Task: estimate the HSE06 ΔSCF on r2SCAN+rVV10 geometries result for a surface Hf atom (bonded to 6 O, and to O of the adsorbate; 1.2 Å below the adsorbate-free surface's top heavy atom) beside adsorbed atomic O on clean monoclinic HfO2(001) slab (coverage 0.95 per nm²) (remark: its lab check passed, but had no case like this; the surface is metastable, as it has a lower form; less sure for a transition metal in a compound).
Answer: core-level Hf 4f7/2 binding-energy shift (relative to the substrate's own line) -0.02 eV